* Y4Ru3Au in P4/mmm: r²SCAN states at Fermi level with spin-orbit coupling 0.47 per eV per atom
* TiVMoPt in F-43m: r²SCAN net moment 0.2 μB per atom
* Ni12Pd2Si7 in P-6: r²SCAN volume 11 Å³ per atom
* YCuP2 in Fmm2: r²SCAN states at the Fermi level per eV per atom of its element (Y 4d) 0.13, states at the Fermi level per eV per atom of its element (Cu 3d) 0.081, states at the Fermi level per eV per atom of its element (P 3p) 0.19
* Li3Zn2PtO6 in No. 12: r²SCAN magnetisation 0.10 T, spin polarisation at Fermi level -81 %
* CaTcIrSi2 in No. 119: r²SCAN reflectance (450 nm) 43 %, reflectance (550 nm) 48 %, reflectance (633 nm) 49 %, reflectance (650 nm) 50 %
* Cs4SrSn3Te9 in No. 146: r2SCAN+rVV10 electrons per atom (filled shells, Cs 5p) 6.0, band centre from the valence band top (filled shells, Cs 5p) -8.35 eV, electrons per atom (filled shells, Sn 5s) 1.4, band centre from the valence band top (filled shells, Sn 5s) -7.58 eV, electrons per atom (filled shells, Sn 5p) 2.3, electrons per atom (filled shells, Te 5s) 1.8
* Zn2GaAl8 in No. 12: r²SCAN mean Bader basin volume (Zn) 17.0 Å³, mean Bader basin volume (Ga) 19.8 Å³, mean Bader basin volume (Al) 15.0 Å³
* YBiCr2O6 in No. 146: r2SCAN+U shifted to the HSE06 gap refractive index at 589 nm (across c) 2.43, refractive index at 589 nm (along c) 2.38
* BaMg2Sn2 in No. 129: r²SCAN plasma frequency 4.28 eV, rms Fermi velocity 10.2 ×10⁵ m/s, resistivity times mean free path 31.3 ×10⁻¹⁶ Ω m², lowest plasma frequency 0.52 eV, highest plasma frequency 5.23 eV, resistivity times mean free path along best axis 21.1 ×10⁻¹⁶ Ω m²
* Mg4Pt2GeSi in P-6m2: r²SCAN interband ε2 (3 eV) 12, interband ε2 (5 eV) 8.4
* K2ZnCr2O8·2H2O in No. 15: r²SCAN energy of formation -1.7 eV per atom
* In2TaBr6 in P-1: r2SCAN+rVV10 electron mass within layers 1.8 m_e, electron density of states mass 4.3 m_e, effective density of conduction states at 300 K 2.2e+20 per cm³, distance to the next conduction band of its spin 0.00 eV, hole mass 4.2 m_e, hole mass within layers 3.4 m_e
* Ni2ZnGa in No. 225: r²SCAN electrons per atom (filled shells, Ni 3d) 9.0, band centre from the Fermi level (filled shells, Ni 3d) -2.01 eV, electrons per atom (filled shells, Zn 3d) 9.9, band centre from the Fermi level (filled shells, Zn 3d) -7.67 eV, electrons per atom (filled shells, Ga 4s) 1.3, band centre from the Fermi level (filled shells, Ga 4s) -7.74 eV
* CaRh4Sb12 in No. 204: r²SCAN plasma frequency 1.74 eV, rms Fermi velocity 2.78 ×10⁵ m/s, resistivity times mean free path 50.0 ×10⁻¹⁶ Ω m²
* Ca4AuIn3 in No. 123: r²SCAN interband ε2 (0.5 eV) 61, interband ε2 (0.75 eV) 24, interband ε2 (1 eV) 13, interband ε2 (1.25 eV) 13, interband ε2 (1.5 eV) 14, interband ε2 (2 eV) 8.0